Computed values

[GFN1-xTB (tight binding)] Pb3GeSe4 [P4/mmm], in the Pb3SnSe4 lattice: lowest optical phonon at the zone centre (negative if imaginary) = -222.2 cm⁻¹
[r2SCAN+rVV10] NbMoSeTe3 [P3m1], (0001) in-plane biaxial strain of -3%: lowest optical phonon at the zone centre (negative if imaginary) = 23.03 cm⁻¹